Computed values

| Compound | Space group | System | Theory | Remark | Result |
|---|---|---|---|---|---|
| Zn3BeS2Se2 | #38 | - | r2SCAN | - | theoretical band gap 2.60 eV |
| Sn3Zn2O8 | #12 | - | r²SCAN+D3(BJ)-ATM | doubtful: it includes the strain energy of another functional's geometry | formation energy -1.72 eV/atom |
| AgBa2O3 | #71 | - | r2SCAN | - | volume 18.2 Å³/atom |
| Mg2ScTaO6 | R3 | +0.75% biaxial strain in the (0001) plane | PBEsol | without LO-TO splitting | highest zone-center phonon frequency 770 cm-1 |
| V2TaSi6 | #21 | - | HSE06 | - | volume 13.1 Å³/atom |
| Ni3Sn | I4/mmm | -3% biaxial strain in the (110) plane, other dimensions held | r2SCAN | without LO-TO splitting | highest zone-center phonon frequency 297 cm-1 |
| inverse perovskite InLa3O | - | - | r2SCAN | - | density of states within about 0.2 eV of the Fermi level 0.588 states/eV per atom |
| GaInScMg | #47 | - | PBEsol | - | phonon-limited resistivity at 300 K 9.4 μΩ cm |
| Hf2V3Mn | R-3m | - | r2SCAN | - | volume 15.5 Å³/atom |
| Ir5Ta | #65 | +1.5% biaxial strain in the (001) plane, other dimensions held | PBEsol | without LO-TO splitting | highest zone-center phonon frequency 194 cm-1 |
| RbTaOI4 | C2 | - | SevenNet-l3i5+D3(BJ) (machine-learned potential) | - | bulk modulus 19 GPa |
| AlAg3 | #166 | - | MACE-MPA-0 (machine-learned potential) | - | volume 17.4 Å³/atom |
| Ni4AuPdRh2Ge4 | #107 | +1.6% biaxial strain in the (001) plane, other dimensions held | HSE06 | - | theoretical band gap 0.00 eV |
| InBP2 | #160 | +2.4% uniaxial strain along [1-100] | HSE06 | - | theoretical smallest direct gap 0.727 eV |
| BeBaSbH | #156 | - | PET-OMat-S (machine-learned potential) | - | formation energy -0.60 eV/atom |
| In3NAsSb | P3m1 | +1% uniaxial strain along [1-100] | r2SCAN | doubtful | Drude plasma energy (mean over directions) 1.984 eV; resistivity times mean free path, ρλ (mean over directions) 70.79 10⁻¹⁶ Ω m² |